Simulation summary

[DFT-r2SCAN] AgZn₂ [Cm, No. 8]: hyperbolic bandwidth = 0.00 eV, avg. Im ε_inter for λ from 800 to 2500 nm = 26
[DFT-r2SCAN] Mg5Bi [Cmmm]: hyperbolic bandwidth = 0.00 eV, avg. Im ε_inter for λ from 800 to 2500 nm = 44
[DFT-r2SCAN] Y₂CuAl₂ [C2/m, No. 12]: hyperbolic bandwidth = 0.00 eV, avg. Im ε_inter for λ from 800 to 2500 nm = 38
[DFT-r2SCAN] TaPd₆Pt [I4/mmm, No. 139]: hyperbolic bandwidth = 0.00 eV, avg. Im ε_inter for λ from 800 to 2500 nm = 51
[DFT-r2SCAN] Sr6MgAg5 [Immm]: hyperbolic bandwidth = 0.00 eV, avg. Im ε_inter for λ from 800 to 2500 nm = 8.2
[DFT-r2SCAN] YCu₆Ga₆ [Immm, No. 71]: hyperbolic bandwidth = 0.00 eV, avg. Im ε_inter for λ from 800 to 2500 nm = 37
[DFT-r2SCAN] BaAu₂Sn [R3̄m, No. 166]: hyperbolic bandwidth = 0.29 eV, avg. Im ε_inter for λ from 800 to 2500 nm = 27
[DFT-r2SCAN] Ba2Ag4Zn3Ga [P-4m2]: hyperbolic bandwidth = 0.00 eV, avg. Im ε_inter for λ from 800 to 2500 nm = 45
[DFT-r2SCAN] YSc₂Pt [Cmcm, No. 63]: hyperbolic bandwidth = 0.00 eV, avg. Im ε_inter for λ from 800 to 2500 nm = 29
[DFT-r2SCAN] Ni₂Ge [Pmmn, No. 59]: hyperbolic bandwidth = 0.00 eV, avg. Im ε_inter for λ from 800 to 2500 nm = 34
[DFT-r2SCAN] BaAu₂Si₂ [P4/nmm, No. 129]: hyperbolic bandwidth = 0.00 eV, avg. Im ε_inter for λ from 800 to 2500 nm = 25
[DFT-r2SCAN] Ca4Pd [Ibam]: hyperbolic bandwidth = 0.00 eV, avg. Im ε_inter for λ from 800 to 2500 nm = 33
[DFT-r2SCAN] SrAgAl [P2₁/c, No. 14]: hyperbolic bandwidth = 0.00 eV, avg. Im ε_inter for λ from 800 to 2500 nm = 41
[r2SCAN+rVV10] Ag₂BiTe₃ [Cmcm, No. 63]: hyperbolic bandwidth = 0.00 eV, avg. Im ε_inter for λ from 800 to 2500 nm = 36
[DFT-r2SCAN] Y₆Pt₂Se₃S [C2/m, No. 12]: hyperbolic bandwidth = 0.00 eV, avg. Im ε_inter for λ from 800 to 2500 nm = 19
[DFT-r2SCAN] NbPt₅Al₄ [Pmmm, No. 47]: hyperbolic bandwidth = 0.00 eV, avg. Im ε_inter for λ from 800 to 2500 nm = 35